Computed values

r2SCAN gives MgPd₂Zn [No. 123] a CIELAB lightness L* of 82, an a* coordinate in CIELAB color space of 2, a CIELAB b* of 6 and a chroma in the CIE L*a*b* colour space of 6. r2SCAN predicts that Ag₅AuZn₆ [No. 71] has a CIELAB lightness L* of 84, an a* coordinate in CIELAB color space of 7, a CIELAB b* of 7 and a chroma in the CIE L*a*b* colour space of 10. r2SCAN+U gives Sr3Fe2ScO9 [P-3m1] a CIELAB lightness L* of 51, an a* coordinate in CIELAB color space of 6, a CIELAB b* of -10 and a chroma in the CIE L*a*b* colour space of 12. r2SCAN gives MgZrTi₂N [No. 123] a CIELAB lightness L* of 77, an a* coordinate in CIELAB color space of -2, a CIELAB b* of 2 and a chroma in the CIE L*a*b* colour space of 3. r2SCAN gives LaIr₄Ga [No. 191] a CIELAB lightness L* of 79, an a* coordinate in CIELAB color space of 7, a CIELAB b* of -4 and a chroma in the CIE L*a*b* colour space of 8. r2SCAN gives TiRhPtGa [No. 119] a CIELAB lightness L* of 78, an a* coordinate in CIELAB color space of -1, a CIELAB b* of 0.00 and a chroma in the CIE L*a*b* colour space of 1. r2SCAN gives ZnGa₁₂Al₆ [No. 148] a CIELAB lightness L* of 96, an a* coordinate in CIELAB color space of 0.00, a CIELAB b* of 0.00 and a chroma in the CIE L*a*b* colour space of 0.00. r2SCAN predicts that Ca₂Pd₃PtSb₄ [No. 115] has a CIELAB lightness L* of 73, an a* coordinate in CIELAB color space of 14, a CIELAB b* of 13 and a chroma in the CIE L*a*b* colour space of 19. r2SCAN predicts that La₁₂MgNi₆ [No. 204] has a CIELAB lightness L* of 81, an a* coordinate in CIELAB color space of -1, a CIELAB b* of 5 and a chroma in the CIE L*a*b* colour space of 5. r2SCAN gives ZrSiAs₂ [No. 6] a CIELAB lightness L* of 78, an a* coordinate in CIELAB color space of -3, a CIELAB b* of 2 and a chroma in the CIE L*a*b* colour space of 4. r2SCAN gives SrLa₂SnC [No. 123] a CIELAB lightness L* of 70, an a* coordinate in CIELAB color space of 1, a CIELAB b* of -6 and a chroma in the CIE L*a*b* colour space of 6. r2SCAN gives Ti₄ZnC₂ [No. 63] a CIELAB lightness L* of 73, an a* coordinate in CIELAB color space of 1, a CIELAB b* of 1 and a chroma in the CIE L*a*b* colour space of 2. r2SCAN gives Mo₃As₇ [No. 229] a CIELAB lightness L* of 77, an a* coordinate in CIELAB color space of -4, a CIELAB b* of -4 and a chroma in the CIE L*a*b* colour space of 6. r2SCAN predicts that VMoP2 [P-3m1] has a CIELAB lightness L* of 77, an a* coordinate in CIELAB color space of 1, a CIELAB b* of 5 and a chroma in the CIE L*a*b* colour space of 5. r2SCAN+rVV10 gives LaTe₂S [No. 63] a CIELAB lightness L* of 80, an a* coordinate in CIELAB color space of 1, a CIELAB b* of 10 and a chroma in the CIE L*a*b* colour space of 10. r2SCAN predicts that HfTiAs₂ [No. 164] has a CIELAB lightness L* of 74, an a* coordinate in CIELAB color space of 0.00, a CIELAB b* of 6 and a chroma in the CIE L*a*b* colour space of 6.